First-principles data

Ca₂Rh (space group No. 225) | anisotropic Eliashberg theory in PBEsol | superconducting transition temperature from anisotropic Eliashberg theory 0.0 K
Zr4CuSi (space group I422) | anisotropic Eliashberg theory in PBEsol | superconducting transition temperature from anisotropic Eliashberg theory 2.1 K
AcAu (space group No. 221) | anisotropic Eliashberg theory in PBEsol | superconducting transition temperature from anisotropic Eliashberg theory 1.1 K
ScMg₂Zr₂ (space group No. 139) | anisotropic Eliashberg theory in PBEsol | superconducting transition temperature from anisotropic Eliashberg theory 1.1 K
Na₂PdH₄ (space group No. 139) | anisotropic Eliashberg theory in PBEsol | superconducting transition temperature from anisotropic Eliashberg theory 0.2 K
La3GaBr3 (space group Pm-3m) | anisotropic Eliashberg theory in PBEsol | superconducting transition temperature from anisotropic Eliashberg theory 0.0 K
SrNiSn₂ (space group No. 63) | anisotropic Eliashberg theory in PBEsol | superconducting transition temperature from anisotropic Eliashberg theory 0.5 K
SrPt3In2 (space group P6mm) | anisotropic Eliashberg theory in PBEsol | superconducting transition temperature from anisotropic Eliashberg theory 0.0 K
yttrium tritelluride (space group No. 63) | anisotropic Eliashberg theory in PBEsol | superconducting transition temperature from anisotropic Eliashberg theory 0.2 K
copper monotelluride (space group No. 216) | anisotropic Eliashberg theory in PBEsol | superconducting transition temperature from anisotropic Eliashberg theory 1.1 K
ScTiRhPd (space group No. 216) | anisotropic Eliashberg theory in PBEsol | superconducting transition temperature from anisotropic Eliashberg theory 6.7 K
TiMo (space group No. 221) | anisotropic Eliashberg theory in PBEsol | superconducting transition temperature from anisotropic Eliashberg theory 21.3 K; vs measured: Ti0.5Mo0.5 (alloy, β, Im-3m): superconducting temperature 1.8 K (polycrystal, quenched from 1100 °C, magnetic)